Computed values

1. rhombohedral BaAl₂B₂O₇ (R32), neutral V_Ba defect, pure-element reservoirs, 48-atom supercell: GGA-PBEsol formation enthalpy 10.3 eV
2. trigonal ZrSSe (P3m1): GLLB-SC conduction-band effective mass 0.59 mₑ
3. trigonal PbSi₅C₆ (P3m1), neutral V_C defect (site 1 of 6), pure-element reservoirs, 36-atom supercell: r²SCAN (remark: doubtful: it includes the strain energy of another functional's geometry) formation enthalpy -1.9 eV
4. cubic HfSiO₄(110) surface (F-43m), 11.7-Å-thick slab: GGA-PBE EA 4.6 eV
5. monoclinic Li₃InCo₂O₆ (C2/m): r²SCAN formation energy per atom -1.8 eV per atom
6. orthorhombic Ta₂VC₃(001) surface (Immm), 9.2-Å-thick slab: r²SCAN computed Eg 0.0 eV
7. orthorhombic PtNiSi₂(100) surface (Pmn2₁), 7.0-Å-thick slab: GGA-PBEsol surface energy σ 1.9 J/m2
8. Ga2Al3P4As (R3m), (11-20) surface, 7.8 Å film: vdW-DF-C09 EA 4.2 eV